Calculated properties

1. rutile TiO2 [P42/mnm], Ir on Ti's site, charge +2, spin 3/2, about D2h symmetry, nucleus: Ti with 6 O at 1.86 to 2.06 Å, 3.06 Å from the atom with the most spin, mean of 2 alike: r2SCAN on HSE06 geometries (remark: not checked against measurements) C$_{Q}$(⁴⁷Ti) 10.5 MHz